Task: estimate the hybrid DFT (HSE06) result for Si migration along the Si⁰–Si²⁺–O path at the Si(001)/SiO2 interface (model A, entry 47, Si–Si = 2.36 Å, ∠Si–O–Si = 147°).
Answer: energy of formation relative to the atom in the silicon crystal 4.61 eV, final-state energy relative to the initial state of the hop -1.39 eV and migration energy 0.0866 eV

Task: estimate the PET-MAD (a learned potential) result for the Si⁰→Si¹⁺→O migration step of carbon at the (110)-oriented Si/SiO2 interface (structural model C, entry no. 47, Si–Si = 2.35 Å, Si–O–Si = 141°) subjected to +3.2% strain.
Answer: energy of formation relative to the atom in the silicon crystal 0.826 eV and final-state energy relative to the initial state of the hop 2.30 eV

Task: estimate the PET-MAD (a learned potential) result for P hopping along Si⁰-Si²⁺-O at a Si(001)/SiO2 interface, model A (entry 20: Si-Si 2.36 Å, Si-O-Si 139°) at -11.0% strain.
Answer: energy of formation relative to the atom in the silicon crystal 2.41 eV and final-state energy relative to the initial state of the hop -0.938 eV